First-principles data

(0001) surface of ruthenium carrying 1.0 F per nm² on the terrace, etch step *RuF4 + *F → RuF5(g) (the Ru is an adatom, and takes F from the terrace), surface area of 1.01 nm² per cell | r2SCAN+rVV10 (remark: other bonds change too; the open-shell product is less sure) | zero-point correction to the reaction energy (to the separated products) 0.02 eV